When Ba3CaTi4O12 in Cm is calculated with r2SCAN, the energy above competing phases is 24 meV/atom.